First-principles data

We ran PBE0-D3(BJ) on gaseous ZnCl(hmds) (hmds: bis(trimethylsilyl)amido) and found that its dipole moment μ is 2.21 D, its HOMO energy level is -7.03 eV, its calculated ΔE_HOMO-LUMO is 6.18 eV, its zero point energy is 602.9 kJ/mol, its standard-state entropy at 298 K is 587 J/(mol K) and its harmonic frequency of the strongest IR band is 994 cm⁻¹.